Q: What does PBEsol on HSE06 geometries give for Ga on Ge's site next to N on Ge's site in diamond-cubic Ge in Fd-3m (at the measured lattice, charge -1, spin 1/2, about C3v symmetry, nucleus: Ge with 1 N at 2.08 Å and 3 Ge at 2.50 Å, with the most spin, mean of 3 alike) (remark: the cell is far too small for this state; sensitive to the k-mesh; the isotropic part lacks core polarization)?
A: The isotropic component of the germanium-73 hyperfine tensor is -47.5 MHz and the uniaxial part (A∥ − A_iso)/2 of the Ge-73 hyperfine tensor is -1.55 MHz.